{"formula": "amorphous phase of InGaZnO4 (3 K/ps quench)", "case": "O atom (bonded to 1 In, 1 Ga and 1 Zn; 2.87 Å from the defect) at an O vacancy (charge 0; the missing O was bonded to 2 In and 1 Zn; nearest metals Zn at 1.6 Å, In at 1.9 Å, In at 1.9 Å, Ga at 3.3 Å and Zn at 3.6 Å)", "xc": "r²SCAN", "remark": "not checked against measurements; a learned potential made the glass; with the core hole its sign may differ", "O 1s XPS binding energy shift (initial-state approximation) referenced to the mean of all O sites in the defect-free film [eV]": -0.41, "initial-state oxygen 1s core-electron binding energy minus that of the same atom without the defect [eV]": 0.12}